DFT results

Formula & Case & Method & Remark & Quadrupole coupling C_Q of ¹¹⁵In [MHz] & Field-gradient asymmetry η \\
\hline
low-density non-crystalline InGaZnO$_4$ (mass density 5.24 g/cm³) & In atom (bonded to 6 O at 2.09 to 2.33 Å), defect-free, quenched sample 6 & r2SCAN meta-GGA & such values missed their lab check, which had only other elements; a learned potential made the glass & -191 & 0.73 \\